DFT results

Q: What does SevenNet-0+D3(BJ) (machine-learned potential) give for a neutral native Mg interstitial in MgHgSe2 (space group P3m1) (relative to the pure elements, supercell of 36 atoms)?
A: The formation energy is -0.8 eV.

Q: What does PBE+D3 give for Se on the Cl site (site 2 of 4) in SbI3Cl8 (space group P-1) (1/24 substitution) (remark: doubtful: it includes the strain energy of another functional's geometry)?
A: The substitution energy is 1.3 eV.